Calculated properties

| formula | symmetry | case | functional | remark | result | experimental value |
|---|---|---|---|---|---|---|
| scandium indium aluminum nitride ScInAlN3 | I4mm, #107 | - | GGA-PBE | - | hole mass (harmonic mean over directions) 0.701 m_e | - |
| BiAgCs2IBr5 | I4mm, #107 | - | SCAN | - | hole mass (harmonic mean over directions) 0.314 m_e | - |
| ordered Ge0.4Sn0.6O2 | Cmmm, #65 | - | GGA-PBEsol | - | hole mass (harmonic mean over directions) 1.582 m_e | - |
| sodium lanthanum titanium oxide NaLaTi2O6 | I-42m, #121 | under 2 GPa pressure | GGA-PBEsol | doubtful | hole mass (harmonic mean over directions) 1.956 m_e | - |
| gallium scandium oxide GaScO3 | R3m, #160 | at the lattice parameters of GaAlO3 | GGA-PBEsol | - | hole mass (harmonic mean over directions) 1.367 m_e | - |
| ordered Sn0.5Si0.5O2 | C2, #5 | - | LDA | doubtful | hole mass (harmonic mean over directions) 5.774 m_e | - |
| M'-YTaO4 | P2/c | at 5 GPa | GGA-PBE | - | hole mass (harmonic mean over directions) 1.905 m_e | - |
| ordered In0.5Ga0.5S | - | two-dimensional (2D) nanosheet | rSCAN | doubtful | hole mass (harmonic mean over directions) 2.902 m_e | - |
| monoclinic HfO2 | P21/c | - | LDA | doubtful | hole mass (harmonic mean over directions) 2.529 m_e | - |
| ordered ZnS0.5Se0.5 | P3m1, #156 | - | GGA-PBEsol | - | hole mass (harmonic mean over directions) 0.340 m_e | - |
| As2S3 | C2/m, #12 | at the lattice parameters of As2Se3 | r2SCAN+rVV10 | - | hole mass (harmonic mean over directions) 0.683 m_e | - |
| lutetium telluride Lu2Te3 | R-3c, #167 | - | TPSS | doubtful: the result may have an error that comes from the set-up or the analysis | hole mass (harmonic mean over directions) 0.184 m_e | - |
| zinc-blende InP | - | - | GGA-PBE | - | hole mass (harmonic mean over directions) 0.133 m_e | hole mass = 0.6 m_e (300 K) |
| strontium zirconium titanium oxide Sr2ZrTiO6 | Pmm2, #25 | - | GLLB-SC | doubtful | hole mass (harmonic mean over directions) 1.801 m_e | - |
| indium aluminum antimonide InAl5Sb6 | P31m, #157 | biaxial ε∥ = -1.2%, (10-10) plane | GLLB-SC | - | hole mass (harmonic mean over directions) 0.233 m_e | - |
| GaAl5P5Sb | Cm | - | LDA | doubtful | hole mass (harmonic mean over directions) 0.302 m_e | - |
| hafnium zirconium titanium oxide Hf2ZrTiO8 | Pmm2, #25 | under biaxial strain of +2% in the (001) plane, other dimensions fixed | GGA-PBE | - | hole mass (harmonic mean over directions) 2.886 m_e; mean in-plane stress, positive in tension 4.821 GPa | - |
| SbP4TaO10 | Pc, #7 | biaxial ε∥ = -1.5%, (010) plane | GGA-PBE | doubtful | hole mass (harmonic mean over directions) 1.682 m_e | - |
| SnZn4SiO8 | P2/m, #10 | - | GGA-PBE | - | hole mass (harmonic mean over directions) 1.295 m_e | - |
| zirconium oxide ZrO2 | Ccce, #68 | at the lattice parameters of TiO2 | optB88-vdW | doubtful | hole mass (harmonic mean over directions) 1.069 m_e | - |
| anatase TiO2 | I4_1/amd, #141 | under biaxial strain of -3% in the (110) plane, other dimensions fixed | GGA-PBEsol | doubtful | hole mass (harmonic mean over directions) 1.354 m_e; energy relative to the unstrained cell 28.18 meV/atom | unstrained TiO2 (anatase, I41/amd): hole mass = 0.8 m_e |
| BaSrHfSnO6 | P4/nmm | - | r²SCAN | - | hole mass (harmonic mean over directions) 1.425 m_e; shear modulus (Hill average) 104.9 GPa; Young's modulus (Hill average) 260.4 GPa; elastic constant C11 301.5 GPa; elastic constant C12 110.3 GPa | - |
| intermetallic K4AgAlSn2 | C2/m, #12 | - | revPBE | - | hole mass (harmonic mean over directions) 0.804 m_e | - |
| YNaGe2O6 | P4/mmm, #123 | under 16 GPa pressure | revPBE | - | hole mass (harmonic mean over directions) 1.652 m_e | - |
| yttrium indium nitride YInN2 | P3m1, #156 | - | LDA | doubtful | hole mass (harmonic mean over directions) 2.352 m_e | - |
| tetragonal TiPbO3 | P4mm, #99 | - | GGA-PBEsol | - | hole mass (harmonic mean over directions) 0.481 m_e | - |
| w-BN | P63mc | -1.2% uniaxial strain along [1-100] | revPBE | - | hole mass (harmonic mean over directions) 0.692 m_e; energy relative to the unstrained cell 2.506 meV/atom; uniaxial stress, positive in tension -11.04 GPa | - |
| niobium molybdenum oxide Nb2Mo2O11 | R-3m, #166 | - | PBE+D3(BJ) | doubtful | hole mass (harmonic mean over directions) 2.362 m_e | - |
| potassium sodium telluride K5NaTe3 | P-62m, #189 | - | r²SCAN | doubtful | hole mass (harmonic mean over directions) 1.137 m_e | - |
| scandium aluminum oxide ScAl3O6 | R3, #146 | - | LDA | doubtful | hole mass (harmonic mean over directions) 1.028 m_e | - |
| indium gallium oxide InGaO3 | Cm, #8 | +3% strain applied along the [010] axis | PBE+D3 | - | hole mass (harmonic mean over directions) 2.606 m_e; energy relative to the unstrained cell 6.504 meV/atom; uniaxial stress, positive in tension 5.458 GPa | - |
| gallium aluminum nitride Ga2AlN3 | Imm2, #44 | [010] axis strained by +2%, remaining dimensions unchanged | r²SCAN | - | hole mass (harmonic mean over directions) 0.523 m_e; energy relative to the unstrained cell 5.285 meV/atom; uniaxial stress, positive in tension 7.540 GPa | - |